Within TASK on r2SCAN geometries, SiC (polytype 4H, P63mc) with 7.6×10²⁰ cm⁻³ of V impurities at 1.56% occupancy of the Si sublattice (neutral dopant in a periodic supercell, quasi-cubic site with 4 C neighbors, undoped r2SCAN lattice parameters, Cs site symmetry, without SOC) (remark: not checked against measurements; another form is close in energy, and other methods may prefer it) is found to have a computed mean E − E_VBM of the lowest majority-spin V d level in the gap of 1.24 eV, a computed bottom of the lowest majority-spin V d level in the gap (above the valence band edge) of 1.21 eV, a computed top of the lowest majority-spin V d-derived in-gap level above the valence band maximum of 1.29 eV, a filling of the lowest majority-spin V d level in the forbidden gap of 100 % and a share on V of the lowest majority-spin V d level in the gap of 82 %.